Sr2AgAuP2 (P-6m2, hexagonal), neutral antisite P on the Ag sublattice, 24-atom cell, μ_i = μ_i(pure element) / DFT-PBE / E_form 0.78 eV
ordered W0.5Mo0.5Te2 (P-6m2, hexagonal), neutral Te-site vacancy (next to 3 Mo), 24-atom cell, μ_i = μ_i(pure element) / DFT (LDA) (remark: doubtful: it includes the strain energy of another functional's geometry) / E_form 3.23 eV